Computed values

derived from ABINIT (r2SCAN) and from Eliashberg theory (on PBEsol's linear response) predicts that Ti3Nb3HgIn [#99] has a μ₀H_c(0 K) of 5 mT.
derived from our DFT code (r2SCAN) and from Eliashberg theory (on PBEsol's linear response) gives antifluorite Be2B [Fm-3m] a μ₀H_c(0 K) of 67 mT.